Calculated properties

With HSE06, we obtain for trigonal Ga2Fe2Ge [P-3m1] (remark: not the ground state) a bulk modulus B of 82 GPa.
Calculations on ZrNbRu [I4mm] with PBEsol yield a bulk modulus B of 190 GPa.
With PET-OMAD-S (machine-learned potential), we obtain for hexagonal PdLaP [P-6m2] a bulk modulus B of 107 GPa.
With PBEsol, we obtain for L12 Rh3Zr [Pm-3m] a bulk modulus B of 240 GPa.